First-principles data

r²SCAN run on Ba1 O7 Re1 Ta1 in R-3, rhombohedral finished: E_f = -2.64 eV atom⁻¹
r2SCAN+U+rVV10 run on Cu4(SeO3)(SeO4)3 in Pm finished: highest magnetic moment on any atom = 0.73 Bohr magnetons, magnetization = 0.00 T, energy by which FM order is favored over the best competing order = -5.9 meV per magnetic atom
r2SCAN+rVV10 run on O4 Ti1 Tl4 in I-4, tetragonal finished: E_f = -1.59 eV atom⁻¹
DFT-LDA run on magnesium diarsenate in P21/c, monoclinic finished: crystallographic density Dx = 4.27 g cm⁻³ [experimental value: Mg2As2O7 (thortveitite type, C2/m): density 4.004 g/cm³ (X-ray density)]
r2SCAN+rVV10 run on In1 Na2 S4 Sc1 in R-3m, rhombohedral finished: shear modulus = 38 GPa, Young's modulus = 93 GPa
r²SCAN run on CuPt-ordered InAs0.5P0.5 finished: magnetic moment = 0.00 μ_B/atom
r²SCAN run on Co2 N1 Zn2 in P4/mmm, tetragonal finished: incompressibility = 166 GPa
r2SCAN+rVV10 run on Hg1 Lu2 S2 Se2 in C2/m, monoclinic finished: E_f = -1.56 eV atom⁻¹
r²SCAN run on L21 Co2MnSi, (210) surface plane finished: surface energy σ = 2.65 J m-2
r2SCAN+rVV10 run on O4 Sn1 V1 in Cmmm, orthorhombic finished: calculated Eg (direct) = 0.74 eV
HSE run on Ba3 Nb2 O9 in Cm, monoclinic finished: calculated Eg (direct) = 5.78 eV, calculated band gap with SOC = 5.69 eV
r²SCAN run on B3 C13 K2 in P6/mmm, hexagonal, (0001) surface plane (remark: on the first side of (0001), next to B and K) finished: dissociative adsorption barrier of gas-phase H2 (r2SCAN) = 0.92 eV, activation barrier Ea for H2(ads) dissociation calculated with the r2SCAN functional = 1.06 eV, H2 dissociation TS energy (r2SCAN) = 0.92 eV, energy of dissociatively adsorbed H2 with adjacent fragments, using the r²SCAN functional = 0.84 eV
r²SCAN run on Ir5 Ni10 Os1 Te32 in C2, monoclinic finished: volume = 24.4 Å3/atom
r²SCAN run on Al2 Li1 Mg2 P1 Te4 in P21/c, monoclinic finished: incompressibility = 31 GPa
r²SCAN run on Ni1 Pd4 in I4/m, tetragonal, (310) surface plane finished: surface energy σ = 1.76 J m-2
optB86b-vdW run on Ir1 Mg1 Sn2 in Cmcm, orthorhombic finished: crystallographic density Dx = 9.18 g cm⁻³, energy relative to competing phases = -11 meV/atom, Fermi-level density of states = 0.30 per eV per atom
r²SCAN run on sodium aluminum dioxide in P41212, tetragonal finished: crystallographic density Dx = 2.74 g cm⁻³, energy relative to competing phases = -102 meV/atom, cohesive energy = 5.40 eV atom⁻¹ [experimental value: NaAlO2 (orthorhombic, Pna21): density 2.754 g/cm³]
r2SCAN+rVV10 run on chromium ditelluride in P-3m1, trigonal finished: crystallographic density Dx = 6.56 g cm⁻³, energy relative to competing phases = 72 meV/atom, cohesive energy = 3.23 eV atom⁻¹, Fermi-level density of states = 0.55 per eV per atom
r²SCAN run on Co2 Fe1 Mn1 in Fm-3m, cubic, (331) surface plane finished: surface energy σ = 2.75 J m-2
r2SCAN+rVV10 run on K1 Ru4 Se2 Ta5 in P4/mmm, tetragonal finished: calculated energy band gap = 0.00 eV
HSE run on lanthanum dioxide carbonate in C2/c, monoclinic finished: calculated Eg (direct) = 5.48 eV
HSE run on Na1 O4 Rb1 Sc2 in P63/mmc, hexagonal finished: calculated energy band gap = 5.31 eV
r²SCAN run on As2 Be1 Ge1 in I-42d, tetragonal, (211) surface plane finished: surface energy σ = 1.00 J m-2
r2SCAN+rVV10 run on O2 S1 Te1 Th2 in P4/nmm, tetragonal finished: crystallographic density Dx = 8.87 g cm⁻³, energy relative to competing phases = 6 meV/atom, cohesive energy = 7.16 eV atom⁻¹